Simulation summary

[r²SCAN] ZnAu₂PtBa₆ (R3), neutral Au vacancy defect (Vac_Au) (next to 6 Ba and 1 Pt), periodic cell with 30 atoms: average outward movement of the atoms coordinating the defect site = 0.029 Å, largest displacement of a host atom = 0.089 Å
[r²SCAN] Zn₂Pd₈P (P4/mmm), neutral Zn vacancy defect (Vac_Zn), periodic cell with 44 atoms: average outward movement of the atoms coordinating the defect site = -0.003 Å, largest displacement of a host atom = 0.018 Å
[r²SCAN] Mg5HfAu6 (P-1), neutral Hf-on-Mg antisite (site 1 of 3), 24-atom cell: average outward movement of the atoms coordinating the defect site = -0.010 Å, largest displacement of a host atom = 0.044 Å
[r2SCAN+rVV10] Ge₄Sb₂Te₇ (GST-427) (R-3m), neutral Te vacancy defect (Vac_Te) (site 2 of 4), periodic cell with 52 atoms: average outward movement of the atoms coordinating the defect site = -0.216 Å, largest displacement of a host atom = 0.236 Å
[r²SCAN] CoRhScSi₂ (I-4m2), neutral Si-on-Co antisite (Si_Co), periodic cell with 25 atoms: average outward movement of the atoms coordinating the defect site = 0.160 Å, largest displacement of a host atom = 0.161 Å
[GGA-PBEsol] Ni₂UP₂ (I4/mmm), neutral P-on-Ni antisite (P_Ni), periodic cell with 25 atoms: average outward movement of the atoms coordinating the defect site = 0.222 Å, largest displacement of a host atom = 0.231 Å
[r²SCAN] Al₈NiSc₂ (P4/mmm), neutral Ni-on-Al antisite (Ni_Al) (site 3 of 3), periodic cell with 44 atoms: average outward movement of the atoms coordinating the defect site = -0.080 Å, largest displacement of a host atom = 0.278 Å
[r²SCAN] tavorite-type NiLiSO₄F, neutral Ni vacancy defect (Vac_Ni) (site 2 of 2), periodic cell with 32 atoms: average outward movement of the atoms coordinating the defect site = 0.118 Å, largest displacement of a host atom = 0.255 Å
[r²SCAN] GaZnAuTi (Pmmm), neutral Zn-on-Ga antisite (Zn_Ga), periodic cell with 32 atoms: average outward movement of the atoms coordinating the defect site = -0.014 Å, largest displacement of a host atom = 0.043 Å
[r²SCAN] AlIn₆PSb₆ (P1), neutral Sb vacancy defect (Vac_Sb) (site 6 of 6), periodic cell with 28 atoms: average outward movement of the atoms coordinating the defect site = -0.464 Å, largest displacement of a host atom = 0.669 Å
[r²SCAN] Sr₅SSe₄ (I4/mmm), neutral Se vacancy defect (Vac_Se) (site 2 of 2), periodic cell with 30 atoms: average outward movement of the atoms coordinating the defect site = -0.013 Å, largest displacement of a host atom = 0.030 Å
[r²SCAN] FeNb₂Ta₃ (Cmmm), neutral Ta-on-Nb antisite (Ta_Nb), periodic cell with 24 atoms: average outward movement of the atoms coordinating the defect site = -0.003 Å, largest displacement of a host atom = 0.016 Å
[r²SCAN] Ga₂InP₃ (P2), neutral Ga vacancy defect (Vac_Ga) (site 2 of 3), periodic cell with 24 atoms: average outward movement of the atoms coordinating the defect site = -0.094 Å, largest displacement of a host atom = 0.228 Å
[r²SCAN] SrPtCuAs2 (P4/nmm), neutral Cu vacancy, 30-atom cell: average outward movement of the atoms coordinating the defect site = 0.102 Å, largest displacement of a host atom = 0.135 Å
[r²SCAN] Mg₂SiTe₄ (I-42m), neutral Si-on-Te antisite (Si_Te), periodic cell with 56 atoms: average outward movement of the atoms coordinating the defect site = -0.103 Å, largest displacement of a host atom = 0.971 Å
[r²SCAN] Ga₄NiRh₂La (R-3m), neutral Ga-on-Ni antisite (Ga_Ni), periodic cell with 32 atoms: average outward movement of the atoms coordinating the defect site = 0.044 Å, largest displacement of a host atom = 0.148 Å
[r2SCAN+D3(BJ)] W3VS7Se (Pm), neutral S vacancy (site 2 of 7), 24-atom cell: average outward movement of the atoms coordinating the defect site = -0.038 Å, largest displacement of a host atom = 0.056 Å
[r²SCAN] Mn₄VZr (F-43m), neutral vanadium-on-Zr antisite, periodic cell with 24 atoms (remark: doubtful): average outward movement of the atoms coordinating the defect site = -0.047 Å, largest displacement of a host atom = 0.066 Å
[r²SCAN] PtCoFe₂ (I-4m2), neutral Fe-on-Pt antisite (Fe_Pt), periodic cell with 36 atoms: average outward movement of the atoms coordinating the defect site = -0.059 Å, largest displacement of a host atom = 0.248 Å
[r²SCAN] Al₃Ga₂InP₆ (P3m1), neutral P vacancy defect (Vac_P) (next to 3 Al and 1 Ga), periodic cell with 48 atoms: average outward movement of the atoms coordinating the defect site = -0.103 Å, largest displacement of a host atom = 0.398 Å
[r²SCAN] Al₄Ru₅Mn (P4/mmm), neutral Ru vacancy defect (Vac_Ru) (site 2 of 3), periodic cell with 40 atoms (remark: doubtful): average outward movement of the atoms coordinating the defect site = -0.020 Å, largest displacement of a host atom = 0.054 Å
[r2SCAN+D3(BJ)] ScSbSeTe₂ (C2/m), neutral Te-on-Se antisite (Te_Se) (next to 6 Sb), periodic cell with 30 atoms: average outward movement of the atoms coordinating the defect site = 0.083 Å, largest displacement of a host atom = 0.088 Å
[r²SCAN] RhBa₄O (P2/m), neutral Rh vacancy defect (Vac_Rh), periodic cell with 24 atoms: average outward movement of the atoms coordinating the defect site = 0.058 Å, largest displacement of a host atom = 0.232 Å
[r²SCAN] Al₃CrZn₂O₈ (R-3m), neutral Zn vacancy defect (Vac_Zn), periodic cell with 28 atoms: average outward movement of the atoms coordinating the defect site = 0.055 Å, largest displacement of a host atom = 0.130 Å